Simulation summary

At the LDA level, a (001) superlattice of perovskite SrTiO3 and CaTiO3 (3 and 1 cation planes in turn, stress-free) (remark: not checked against measurements) shows an E_form from 0.75 perovskite-type SrTiO3 and 0.25 perovskite-type CaTiO3 of 36.6 meV per formula unit.